* Ti5Co6Ni (Immm), +1.5% shear strain between [010] and [100]: r²SCAN mean distance to the nearest neighbour 2.452 Å, shortest distance from Co to its first shell of neighbours 2.410 Å, longest distance from Co to its first shell of neighbours 2.914 Å
* cubic magnesium cobalt gallium carbide MgCo6GaC2 (Fm-3m), without spin polarization: WC (remark: doubtful: it includes the strain energy of another functional's geometry) energy relative to the ferromagnetic start 1.06 meV per Co atom
* monoclinic ordered GaSe0.75S0.25 (Cm), Cm-type order, 44% pairs of dissimilar atoms: rVV10 formation energy -0.60 eV/atom
* rhombohedral Zn2SnSiO6 (R3): LDA (remark: doubtful: it includes the strain energy of another functional's geometry) formation energy -2.13 eV/atom